Task: estimate the r2SCAN+rVV10 result for BiGa₂O₅ (Pc).
Answer: ΔE_f -1.74 eV/atom

Task: estimate the r2SCAN meta-GGA result for CuGeC (P3).
Answer: theoretical density 5.43 g cm⁻³, E_hull (compound itself excluded from the hull) 70 meV per atom, cohesive energy of the solid 5.06 eV/atom and N(E_F) 0.14 per eV per atom

Q: What does r2SCAN meta-GGA give for NiSi₅ (P-3m1)?
A: The net magnetization is 0.00 μB per atom.

Task: estimate the r2SCAN meta-GGA result for ZrWB3 (Cmcm).
Answer: cell volume per atom 10.2 Å3/atom

Task: estimate the r2SCAN meta-GGA result for CaNiAu₅As₃ (Pmn2₁).
Answer: theoretical density 11.35 g cm⁻³, E_hull (compound itself excluded from the hull) 129 meV per atom, cohesive energy of the solid 3.50 eV/atom and N(E_F) 0.45 per eV per atom

Task: estimate the r2SCAN meta-GGA result for BaSc2Se4 (P2/m).
Answer: rigidity modulus 28 GPa and E-modulus 69 GPa

Task: estimate the r2SCAN+D4 result for WMoS₈ (Pc).
Answer: rigidity modulus 16 GPa and E-modulus 40 GPa

Q: What does r2SCAN+rVV10 give for InSbTe (Pnma)?
A: The net magnetization is 0.00 μB per atom.